Task: estimate the PBE result for Sc<sub>3</sub>InO<sub>6</sub> (Cm, #8).
Answer: hole effective mass (harmonic mean over directions) 2.992 m₀

Task: estimate the PBEsol result for PbNi<sub>2</sub>Co<sub>2</sub>Ge (P3m1, #156) (at 10 GPa).
Answer: electronic DOS in a window of about ±0.2 eV centered on the Fermi energy 0.822 states/eV per atom

Q: What does PBEsol give for Zn<sub>2</sub>Hg<sub>2</sub>CdS<sub>5</sub> (Imm2, #44)?
A: The CBM effective mass is 0.09 m₀.

Task: estimate the SevenNet-l3i5 (machine-learned potential) result for ordered Sc<sub>0.75</sub>Ga<sub>0.25</sub>N (P-6m2, #187).
Answer: formation energy per atom -1.4 eV atom⁻¹

Task: estimate the PET-OMat-S (machine-learned potential) result for Tl5Sb4Bi (Cm) (remark: without LO-TO splitting).
Answer: ω<sub>max</sub>(Γ) 128 cm^-1

Task: estimate the PBE result for stishovite (SiO<sub>2</sub>) (P4<sub>2</sub>/mnm, #136) (+3.6% shear deformation between [001] and [100]).
Answer: nearest-neighbor distance averaged over all atoms 1.757 Å, shortest Si–X distance (X in the first shell) 1.757 Å and maximum distance from Si to its first-shell neighbors 1.837 Å

When PtMn3 (Pm-3m) is measured, the bulk modulus is 111 GPa.
Task: estimate the MACE-MPA-0 (machine-learned potential) result for PtMn<sub>3</sub> (Pm-3m, #221) (remark: not the ground state).
Answer: B<sub>0</sub> 133 GPa

Task: estimate the HSE06@PBE result for farringtonite Mg<sub>3</sub>P<sub>2</sub>O<sub>8</sub> (+4.5% shear deformation between [100] and [010]).
Answer: computed direct band gap 6.925 eV

Task: estimate the GW (G0W0 from PBE) result for Ga<sub>3</sub>P<sub>2</sub>As (P3m1, #156) (at 6 GPa).
Answer: computed direct band gap 2.146 eV

Q: What does LDA give for ordered W<sub>0.5</sub>Mo<sub>0.5</sub>Si<sub>2</sub> (C2/m, #12) (+2.25% biaxial strain in (001), no Poisson relaxation)?
A: The computed electronic band gap is 0.0 eV.

Q: What does SevenNet-0 (machine-learned potential) give for TiZrSr<sub>2</sub>O<sub>6</sub> (P4/mmm, #123)?
A: The average volume per atom is 14 Å³ per atom.

Task: estimate the PBE result for TaVSe5 (I4mm).
Answer: formation energy per atom -0.2 eV atom⁻¹

Task: estimate the rVV10 result for Ti2Ta3C5 (C2/m) (remark: doubtful: it includes the strain energy of another functional's geometry).
Answer: formation energy per atom -0.7 eV atom⁻¹

Task: estimate the PBEsol result for In<sub>3</sub>ScO<sub>6</sub> (R3, #146) (remark: doubtful).
Answer: hole effective mass (harmonic mean over directions) 1.899 m₀

Q: What does WC give for ordered Zr<sub>0.5</sub>Ti<sub>0.5</sub>Si (Cmmm, #65)?
A: The electronic DOS in a window of about ±0.2 eV centered on the Fermi energy is 0.559 states/eV per atom.

Task: estimate the PBEsol result for NbTaAg<sub>2</sub>O<sub>6</sub> (R3, #146).
Answer: computed electronic band gap 1.6 eV

Q: What does PBE give for Pb<sub>2</sub>Na<sub>3</sub> (C2/m, #12) (+3% shear deformation between [001] and [010]) (remark: doubtful)?
A: The electronic DOS in a window of about ±0.2 eV centered on the Fermi energy is 0.294 states/eV per atom.

Q: What does MACE-MPA-0 (machine-learned potential) give for HfNbO4 (C2/m) (remark: without LO-TO splitting)?
A: The ω<sub>max</sub>(Γ) is 617 cm^-1.

Q: What does PBEsol+D3(BJ) give for ordered Si<sub>1.5</sub>Ge<sub>1.5</sub>N<sub>4</sub> (Pm, #6) (-2.4% biaxial strain parallel to (001))?
A: The computed direct band gap is 3.312 eV.

Q: What does PBE give for FeCuOSe (P3m1, #156) (remark: not the ground state)?
A: The average volume per atom is 16 Å³ per atom.

Q: What does PBEsol give for TaNbO5 (P21/m) (-3% biaxial strain in the (001) plane)?
A: The CBM effective mass is 0.40 m₀.

Q: What does r2SCAN give for HgCd<sub>2</sub>S<sub>3</sub> (P3m1, #156) (+1% biaxial strain parallel to (0001))?
A: The CBM effective mass is 0.07 m₀.

Q: What does r2SCAN give for MoHfGaAlO<sub>8</sub> (Cm, #8) (-1.2% biaxial strain parallel to (010))?
A: The maximum distance from Mo to its first-shell neighbors is 2.136 Å and the out-of-plane strain normal to (010) is 0.798 %.

Q: What does r2SCAN+rVV10+SOC give for Ge<sub>2</sub>BiInS<sub>5</sub> (P3m1, #156)?
A: The average volume per atom is 22 Å³ per atom.